DFT results

According to r²SCAN+SOC, monoclinic BiSbSc₃Te (C2/c) (remark: doubtful: it includes the strain energy of another functional's geometry) has an energy of mixing ΔE_mix (reference states: Sc₃Sb₂Te and Sc₃Bi₂Te, both in space group Immm) of -0.420 meV/atom.